Computed values

C54 TiSi2(001) with one adsorbed S atom per cell, 157 Å² surface cell, with a the shortest axis and c the longest
functional: r2SCAN
remark: the bare face reconstructs in this cell
mean Si-S bond length between added atoms and the substrate: 2.25 Å
mean Ti-S bond length between added atoms and the substrate: 2.73 Å